| Formula | Symmetry | Case | Functional | E_vac − E_VBM [eV] |
|---|---|---|---|---|
| hexagonal LaFI2 | No. 194 | two-dimensional crystal, 4 layers thick | r2SCAN+D3(BJ) | 6.77 |
| MgHg4STe4 | I-4m2 | (100) surface, 6.8 Å film | SG4 | 4.94 |
| tetragonal SrSiAs2 | No. 122 | (110) facet, 10.1 Å thick layer | PBEsol+D3(BJ) | 4.26 |
| TiHf2S5Se | - | neutral selenium-on-sulfur antisite (SeS) (site 2 of 5) in a sheet, supercell of 27 atoms | PBEsol | 5.80 |
| LaBrI2 | - | sheet | SCAN+rVV10 | 6.56 |
| LaYCrN4 | P21/m | (100) surface, 10.5 Å film | r2SCAN | 5.35 |
| monoclinic CrInScF6 | No. 5 | (100) facet, 11.6 Å thick layer | HSE06 | 6.34 |
| orthorhombic Ag2SiS3 | No. 36 | (100) facet, 5.7 Å thick layer | LAK | 5.94 |
| monoclinic InHg2Se | No. 12 | (110) facet, 3.9 Å thick layer | HSE06 | 4.80 |
| PtAcI | - | two-dimensional crystal | rMGGAC | 4.81 |
| monoclinic GaIn5P6 | No. 5 | (100) facet, 12.3 Å thick layer | HSE06 | 5.59 |
| CdHg4S2Se3 | Imm2 | (010) surface, 8.5 Å film | PBEsol | 5.44 |
| cubic Cs2PoI6 | No. 225 | (111) facet, 6.8 Å thick layer | r2SCAN | 6.16 |
| tetragonal NbK2FrO4 | No. 121 | (100) facet, 9.7 Å thick layer | HISS | 6.90 |
| Cs3ReO4 | I-42m | (100) surface, 13.4 Å film | HSE06 | 3.54 |
| monoclinic ZnCu2SiSSe3 | No. 8 | (010) facet, 11.5 Å thick layer | r2SCAN+rVV10 | 5.52 |
| AgCuAl2S4 | I-42m | (100) surface, 10.6 Å film | HSE06 | 6.65 |
| InAlS3 | Cmc21 | sheet, 2 layers | LDA | 6.92 |
| monoclinic NiC4N2H8O4 | No. 12 | two-dimensional crystal, 2 layers thick | r2SCAN+rVV10 | 5.33 |
| Sn2Te5 | C2/m | (100) surface, 5.8 Å film | PBEsol | 4.45 |
| monoclinic CdCu2GeS3Se | No. 8 | (010) facet, 11.7 Å thick layer | mBEEF | 5.79 |
| cubic SnCaSr | No. 216 | (110) facet, 8.2 Å thick layer | HSEsol | 3.48 |
| tetragonal WHfO4 | No. 109 | (110) facet, 7.2 Å thick layer | HSE06 | 4.51 |
| orthorhombic RbPS3 | No. 71 | (110) facet, 10.7 Å thick layer | PBEsol | 5.18 |